Computed values

crystal & symmetry & system & method & remark & result \\
\hline
orthorhombic GaAl3BAs5 & No. 44 & - & EV93 & - & hole effective mass (harmonic mean over directions) 0.246 m0 \\
trigonal SnGeSiO6 & No. 149 & - & GGA-PBEsol & doubtful & hole effective mass (harmonic mean over directions) 2.981 m0 \\
triclinic Sn3SiAs4S4 & No. 1 & - & vdW-DF2 & doubtful: it relaxed to a cell whose proportions differ from the given one's by over 8% & hole effective mass (harmonic mean over directions) 1.231 m0; E_mix (ref. SiAsS and SnAsS, both P-1) 7.074 meV/atom \\
trigonal ordered Cs0.5Li2.5Bi & No. 156 & - & TASK & - & hole effective mass (harmonic mean over directions) 0.512 m0 \\
monoclinic Cs3Ag2I & No. 15 & - & r²SCAN & - & hole effective mass (harmonic mean over directions) 0.948 m0 \\
Sr3SeTe2 & P-3m1 & - & GGA-PBEsol & doubtful: it relaxed to a cell whose proportions differ from the given one's by over 8% & hole effective mass (harmonic mean over directions) 0.362 m0 \\
rhombohedral tin sesquioxide (Sn2O3) & No. 148 & 2D form, 2-layer-thick film & SOGGA & - & hole effective mass (harmonic mean over directions) 2.923 m0 \\
Mg2Zn3SSe4 & Imm2 & - & r2SCAN+D3(BJ) & - & hole effective mass (harmonic mean over directions) 0.489 m0 \\
SiSe2 & P-4m2 & sheet, 3 layers & LDA (VWN) & - & hole effective mass (harmonic mean over directions) 0.505 m0 \\
orthorhombic Ca2MgPAs & No. 36 & - & r²SCAN & - & hole effective mass (harmonic mean over directions) 1.229 m0 \\
rhombohedral Al5P2As2Sb & No. 160 & - & revTPSS & - & hole effective mass (harmonic mean over directions) 0.291 m0 \\
monoclinic Al4InAs2Sb3 & No. 8 & - & r²SCAN & - & hole effective mass (harmonic mean over directions) 0.197 m0; E_mix (ref. In5As2Sb3 and Al5As2Sb3, both Cm) 5.593 meV/atom \\